crystal, space group, method, density of states at the Fermi level with spin-orbit coupling [per eV per atom]
Pd4Sr2Sb3P, #115, r²SCAN, 0.45
AuCu8Se6, #148, r²SCAN, 0.45
Sn4Sb2TeSe, Fmm2, r²SCAN+rVV10, 0.44
BaScAu2Sb2, P-3m1, r²SCAN+rVV10, 0.56